According to harmonic transition-state theory on RPBE//rev-vdW-DF2, MoOCl3(a) → MoOCl2(a) + Cl(a) on the Mo(110) surface with a preadsorbed hydrogen density of 10.7 atoms/nm² (1.12 nm² cell) (remark: it may split as it lands; the barrier may be too low, as DFT didn't follow the whole path; may be too fast, as any rise to the separated fragments isn't counted) has a base-10 logarithm of the forward reaction rate constant in s⁻¹ at 200 °C of 11.8, a base-10 logarithm of the forward reaction rate constant in s⁻¹ at 300 °C of 12.0 and a base-10 logarithm of the forward reaction rate constant in s⁻¹ at 400 °C of 12.1.